DFT results

Within r2SCAN, substitutional Ga on the Si site at the interstitial-type Frank partial dislocation in Si (Fd-3m) (Burgers vector 1/3⟨111⟩, line along ⟨110⟩, fault plane (111), core structure: 5/7 ring, with every atom fourfold, one defect per 15.4 Å of line) (remark: this method missed its lab check) is found to have a dislocation binding energy for a Fermi level 0.16 eV above the valence band maximum, positive if attractive of 0.63 eV and a dislocation binding energy for a Fermi level 0.42 eV above the valence band maximum, positive if attractive of 0.48 eV.

Within HSE06 on r2SCAN geometries, Si vacancy at the C-core 30° basal Shockley partial in SiC (P6_3mc) (4H polytype, Burgers vector 1/3⟨1-100⟩, line along ⟨11-20⟩, glide plane (0001), core structure: glide set, with its core atoms paired along the line, one defect per 12.3 Å of line) (remark: the same calculation in r2SCAN missed its lab check in Si; a neighbour fills the vacancy at the core or in the bulk) is found to have a binding energy to the dislocation (positive = attractive) for a mid-gap Fermi level, charge state 0 at the core and +1 in the bulk of 2.70 eV, a defect–dislocation binding energy for q = +1, positive for attraction of 2.49 eV and a defect–dislocation binding energy for q = -1, positive for attraction of 3.17 eV.